DFT results

F4RbSc in Cmcm by r2SCAN shifted to the HSE06 gap → photon energy at which the direct absorption coefficient reaches 1 μm⁻¹ 8.95 eV, calculated onset–gap separation (E_onset − E_gap) 0.27 eV, photon energy at which the direct absorption coefficient reaches 10 μm⁻¹ 9.21 eV, coefficient of direct absorption for 589 nm light 0.00 per μm, limiting efficiency of a 0.5-micrometre-thick solar cell based on the direct absorption spectrum 0.0 %
GaBr3 in P21/c by r2SCAN+rVV10 shifted to the HSE06 gap → photon energy at which the direct absorption coefficient reaches 1 μm⁻¹ 4.51 eV, calculated onset–gap separation (E_onset − E_gap) 0.06 eV, photon energy at which the direct absorption coefficient reaches 10 μm⁻¹ 4.75 eV, coefficient of direct absorption for 589 nm light 0.00 per μm, limiting efficiency of a 0.5-micrometre-thick solar cell based on the direct absorption spectrum 0.0 %
ammonium heptafluoroprotactinate in P21/c by r2SCAN+rVV10 shifted to the HSE06 gap → photon energy at which the direct absorption coefficient reaches 1 μm⁻¹ 6.40 eV, calculated onset–gap separation (E_onset − E_gap) 0.09 eV, photon energy at which the direct absorption coefficient reaches 10 μm⁻¹ 6.64 eV, coefficient of direct absorption for 589 nm light 0.00 per μm, limiting efficiency of a 0.5-micrometre-thick solar cell based on the direct absorption spectrum 0.0 %
ordered Rb0.8K0.2Br in Immm by r2SCAN+rVV10 shifted to the HSE06 gap → photon energy at which the direct absorption coefficient reaches 1 μm⁻¹ 5.56 eV, calculated onset–gap separation (E_onset − E_gap) 0.02 eV, photon energy at which the direct absorption coefficient reaches 10 μm⁻¹ 6.33 eV, coefficient of direct absorption for 589 nm light 0.00 per μm, limiting efficiency of a 0.5-micrometre-thick solar cell based on the direct absorption spectrum 0.0 %
MnO9Se3 in Cc by r2SCAN+U shifted to the HSE06 gap → photon energy at which the direct absorption coefficient reaches 1 μm⁻¹ 3.33 eV, calculated onset–gap separation (E_onset − E_gap) 0.09 eV, photon energy at which the direct absorption coefficient reaches 10 μm⁻¹ 4.38 eV, coefficient of direct absorption for 589 nm light 0.00 per μm, limiting efficiency of a 0.5-micrometre-thick solar cell based on the direct absorption spectrum 1.9 %
BaO7SrTa2 in Immm by r2SCAN shifted to the HSE06 gap → photon energy at which the direct absorption coefficient reaches 1 μm⁻¹ 4.80 eV, calculated onset–gap separation (E_onset − E_gap) 1.05 eV, photon energy at which the direct absorption coefficient reaches 10 μm⁻¹ 5.03 eV, coefficient of direct absorption for 589 nm light 0.00 per μm, limiting efficiency of a 0.5-micrometre-thick solar cell based on the direct absorption spectrum 0.0 %
CuF6Ta in I4/m by r2SCAN shifted to the HSE06 gap → photon energy at which the direct absorption coefficient reaches 1 μm⁻¹ 2.87 eV, calculated onset–gap separation (E_onset − E_gap) 0.00 eV, photon energy at which the direct absorption coefficient reaches 10 μm⁻¹ 2.87 eV, coefficient of direct absorption for 589 nm light 0.00 per μm, limiting efficiency of a 0.5-micrometre-thick solar cell based on the direct absorption spectrum 5.4 %
C10H8O6Pb in C2/c by r2SCAN+rVV10 shifted to the HSE06 gap → photon energy at which the direct absorption coefficient reaches 1 μm⁻¹ 5.24 eV, calculated onset–gap separation (E_onset − E_gap) 0.11 eV, photon energy at which the direct absorption coefficient reaches 10 μm⁻¹ 5.28 eV, coefficient of direct absorption for 589 nm light 0.00 per μm, limiting efficiency of a 0.5-micrometre-thick solar cell based on the direct absorption spectrum 0.0 %
C7H14BiNO2S2 in P21 by r2SCAN shifted to the HSE06 gap + spin-orbit coupling → photon energy at which the direct absorption coefficient reaches 1 μm⁻¹ 3.55 eV, calculated onset–gap separation (E_onset − E_gap) 0.04 eV, photon energy at which the direct absorption coefficient reaches 10 μm⁻¹ 3.66 eV, coefficient of direct absorption for 589 nm light 0.00 per μm, limiting efficiency of a 0.5-micrometre-thick solar cell based on the direct absorption spectrum 1.1 %
C14H14CuN8O12 in P-1 by r2SCAN+rVV10 shifted to the HSE06 gap → photon energy at which the direct absorption coefficient reaches 1 μm⁻¹ 3.84 eV, calculated onset–gap separation (E_onset − E_gap) 0.47 eV, photon energy at which the direct absorption coefficient reaches 10 μm⁻¹ 4.28 eV, coefficient of direct absorption for 589 nm light 0.00 per μm, limiting efficiency of a 0.5-micrometre-thick solar cell based on the direct absorption spectrum 0.3 %
C4H6N4O3S2 in P-1 by r2SCAN+rVV10 shifted to the HSE06 gap → photon energy at which the direct absorption coefficient reaches 1 μm⁻¹ 4.47 eV, calculated onset–gap separation (E_onset − E_gap) 0.07 eV, photon energy at which the direct absorption coefficient reaches 10 μm⁻¹ 4.50 eV, coefficient of direct absorption for 589 nm light 0.00 per μm, limiting efficiency of a 0.5-micrometre-thick solar cell based on the direct absorption spectrum 0.0 %
KNa3O5W in C2/m by r2SCAN shifted to the HSE06 gap → photon energy at which the direct absorption coefficient reaches 1 μm⁻¹ 5.39 eV, calculated onset–gap separation (E_onset − E_gap) 0.02 eV, photon energy at which the direct absorption coefficient reaches 10 μm⁻¹ 5.62 eV, coefficient of direct absorption for 589 nm light 0.00 per μm, limiting efficiency of a 0.5-micrometre-thick solar cell based on the direct absorption spectrum 0.0 %
Bi3NaO10P2 in P1 by r2SCAN shifted to the HSE06 gap → photon energy at which the direct absorption coefficient reaches 1 μm⁻¹ 4.73 eV, calculated onset–gap separation (E_onset − E_gap) 0.10 eV, photon energy at which the direct absorption coefficient reaches 10 μm⁻¹ 5.39 eV, coefficient of direct absorption for 589 nm light 0.00 per μm, limiting efficiency of a 0.5-micrometre-thick solar cell based on the direct absorption spectrum 0.0 %
As2HO6P in P21/c by r2SCAN+rVV10 shifted to the HSE06 gap → photon energy at which the direct absorption coefficient reaches 1 μm⁻¹ 5.72 eV, calculated onset–gap separation (E_onset − E_gap) 0.28 eV, photon energy at which the direct absorption coefficient reaches 10 μm⁻¹ 5.85 eV, coefficient of direct absorption for 589 nm light 0.00 per μm, limiting efficiency of a 0.5-micrometre-thick solar cell based on the direct absorption spectrum 0.0 %
C32H22Cd2N6O14 in P-1 by r2SCAN+rVV10 shifted to the HSE06 gap → photon energy at which the direct absorption coefficient reaches 1 μm⁻¹ 3.97 eV, calculated onset–gap separation (E_onset − E_gap) 0.59 eV, photon energy at which the direct absorption coefficient reaches 10 μm⁻¹ 4.56 eV, coefficient of direct absorption for 589 nm light 0.00 per μm, limiting efficiency of a 0.5-micrometre-thick solar cell based on the direct absorption spectrum 0.6 %
C6H8N2O2S2 in P21/c by r2SCAN+rVV10 shifted to the HSE06 gap → photon energy at which the direct absorption coefficient reaches 1 μm⁻¹ 4.02 eV, calculated onset–gap separation (E_onset − E_gap) 0.07 eV, photon energy at which the direct absorption coefficient reaches 10 μm⁻¹ 4.03 eV, coefficient of direct absorption for 589 nm light 0.00 per μm, limiting efficiency of a 0.5-micrometre-thick solar cell based on the direct absorption spectrum 0.0 %
Ag2TeF6 in P42/mnm by r2SCAN shifted to the HSE06 gap → photon energy at which the direct absorption coefficient reaches 1 μm⁻¹ 4.44 eV, calculated onset–gap separation (E_onset − E_gap) 0.41 eV, photon energy at which the direct absorption coefficient reaches 10 μm⁻¹ 4.49 eV, coefficient of direct absorption for 589 nm light 0.00 per μm, limiting efficiency of a 0.5-micrometre-thick solar cell based on the direct absorption spectrum 0.0 %
F6KNaPb in P-31c by r2SCAN shifted to the HSE06 gap → photon energy at which the direct absorption coefficient reaches 1 μm⁻¹ 6.04 eV, calculated onset–gap separation (E_onset − E_gap) 0.20 eV, photon energy at which the direct absorption coefficient reaches 10 μm⁻¹ 6.28 eV, coefficient of direct absorption for 589 nm light 0.00 per μm, limiting efficiency of a 0.5-micrometre-thick solar cell based on the direct absorption spectrum 0.0 %
C15H14FeO4 in Cc by r2SCAN+rVV10 shifted to the HSE06 gap → photon energy at which the direct absorption coefficient reaches 1 μm⁻¹ 4.36 eV, calculated onset–gap separation (E_onset − E_gap) 0.00 eV, photon energy at which the direct absorption coefficient reaches 10 μm⁻¹ 5.37 eV, coefficient of direct absorption for 589 nm light 0.00 per μm, limiting efficiency of a 0.5-micrometre-thick solar cell based on the direct absorption spectrum 0.0 %
C12H14N2NiO8 in P-1 by r2SCAN+rVV10 shifted to the HSE06 gap → photon energy at which the direct absorption coefficient reaches 1 μm⁻¹ 3.75 eV, calculated onset–gap separation (E_onset − E_gap) 0.33 eV, photon energy at which the direct absorption coefficient reaches 10 μm⁻¹ 4.48 eV, coefficient of direct absorption for 589 nm light 0.00 per μm, limiting efficiency of a 0.5-micrometre-thick solar cell based on the direct absorption spectrum 0.5 %
Ac2Cs3O6Y in C2/m by r2SCAN shifted to the HSE06 gap → photon energy at which the direct absorption coefficient reaches 1 μm⁻¹ 4.07 eV, calculated onset–gap separation (E_onset − E_gap) 0.24 eV, photon energy at which the direct absorption coefficient reaches 10 μm⁻¹ 5.77 eV, coefficient of direct absorption for 589 nm light 0.00 per μm, limiting efficiency of a 0.5-micrometre-thick solar cell based on the direct absorption spectrum 0.0 %
CsGdSe2TeZn in Cmcm by r2SCAN+rVV10 shifted to the HSE06 gap → photon energy at which the direct absorption coefficient reaches 1 μm⁻¹ 3.04 eV, calculated onset–gap separation (E_onset − E_gap) 0.30 eV, photon energy at which the direct absorption coefficient reaches 10 μm⁻¹ 3.46 eV, coefficient of direct absorption for 589 nm light 0.00 per μm, limiting efficiency of a 0.5-micrometre-thick solar cell based on the direct absorption spectrum 4.0 %
Ba2O7Ta2 in C2/m by r2SCAN shifted to the HSE06 gap → photon energy at which the direct absorption coefficient reaches 1 μm⁻¹ 6.24 eV, calculated onset–gap separation (E_onset − E_gap) 0.54 eV, photon energy at which the direct absorption coefficient reaches 10 μm⁻¹ 6.64 eV, coefficient of direct absorption for 589 nm light 0.00 per μm, limiting efficiency of a 0.5-micrometre-thick solar cell based on the direct absorption spectrum 0.0 %
AgF5H4 in I41/a by r2SCAN shifted to the HSE06 gap → photon energy at which the direct absorption coefficient reaches 1 μm⁻¹ 6.30 eV, calculated onset–gap separation (E_onset − E_gap) 1.18 eV, photon energy at which the direct absorption coefficient reaches 10 μm⁻¹ 8.88 eV, coefficient of direct absorption for 589 nm light 0.00 per μm, limiting efficiency of a 0.5-micrometre-thick solar cell based on the direct absorption spectrum 0.0 %
Ce2S2Se in Immm by r2SCAN+rVV10 shifted to the HSE06 gap → photon energy at which the direct absorption coefficient reaches 1 μm⁻¹ 3.05 eV, calculated onset–gap separation (E_onset − E_gap) 0.20 eV, photon energy at which the direct absorption coefficient reaches 10 μm⁻¹ 5.02 eV, coefficient of direct absorption for 589 nm light 0.00 per μm, limiting efficiency of a 0.5-micrometre-thick solar cell based on the direct absorption spectrum 4.0 %
F6InMoTl2 in Pmmn by r2SCAN+U shifted to the HSE06 gap → photon energy at which the direct absorption coefficient reaches 1 μm⁻¹ 2.96 eV, calculated onset–gap separation (E_onset − E_gap) 0.18 eV, photon energy at which the direct absorption coefficient reaches 10 μm⁻¹ 3.42 eV, coefficient of direct absorption for 589 nm light 0.00 per μm, limiting efficiency of a 0.5-micrometre-thick solar cell based on the direct absorption spectrum 4.9 %
Be2CdF6 in C2/c by r2SCAN shifted to the HSE06 gap → photon energy at which the direct absorption coefficient reaches 1 μm⁻¹ 7.71 eV, calculated onset–gap separation (E_onset − E_gap) 0.37 eV, photon energy at which the direct absorption coefficient reaches 10 μm⁻¹ 8.49 eV, coefficient of direct absorption for 589 nm light 0.00 per μm, limiting efficiency of a 0.5-micrometre-thick solar cell based on the direct absorption spectrum 0.0 %
CdNa6O4 in P42/nmc by r2SCAN shifted to the HSE06 gap → photon energy at which the direct absorption coefficient reaches 1 μm⁻¹ 2.89 eV, calculated onset–gap separation (E_onset − E_gap) 0.05 eV, photon energy at which the direct absorption coefficient reaches 10 μm⁻¹ 3.38 eV, coefficient of direct absorption for 589 nm light 0.00 per μm, limiting efficiency of a 0.5-micrometre-thick solar cell based on the direct absorption spectrum 5.8 %
cadmium hexacyanoosmate(II) in P-31m by r2SCAN shifted to the HSE06 gap → photon energy at which the direct absorption coefficient reaches 1 μm⁻¹ 3.76 eV, calculated onset–gap separation (E_onset − E_gap) 0.03 eV, photon energy at which the direct absorption coefficient reaches 10 μm⁻¹ 4.24 eV, coefficient of direct absorption for 589 nm light 0.00 per μm, limiting efficiency of a 0.5-micrometre-thick solar cell based on the direct absorption spectrum 0.4 %
Cs2PBr5 in I4mm by r2SCAN+rVV10 shifted to the HSE06 gap → photon energy at which the direct absorption coefficient reaches 1 μm⁻¹ 3.36 eV, calculated onset–gap separation (E_onset − E_gap) 0.27 eV, photon energy at which the direct absorption coefficient reaches 10 μm⁻¹ 3.40 eV, coefficient of direct absorption for 589 nm light 0.00 per μm, limiting efficiency of a 0.5-micrometre-thick solar cell based on the direct absorption spectrum 1.8 %
Na4TlCl5 in Immm by r2SCAN+rVV10 shifted to the HSE06 gap → photon energy at which the direct absorption coefficient reaches 1 μm⁻¹ 3.85 eV, calculated onset–gap separation (E_onset − E_gap) 0.04 eV, photon energy at which the direct absorption coefficient reaches 10 μm⁻¹ 4.46 eV, coefficient of direct absorption for 589 nm light 0.00 per μm, limiting efficiency of a 0.5-micrometre-thick solar cell based on the direct absorption spectrum 0.1 %
C28H34CuN4O6 in P-1 by r2SCAN+rVV10 shifted to the HSE06 gap → photon energy at which the direct absorption coefficient reaches 1 μm⁻¹ 4.54 eV, calculated onset–gap separation (E_onset − E_gap) 0.64 eV, photon energy at which the direct absorption coefficient reaches 10 μm⁻¹ 5.63 eV, coefficient of direct absorption for 589 nm light 0.00 per μm, limiting efficiency of a 0.5-micrometre-thick solar cell based on the direct absorption spectrum 0.0 %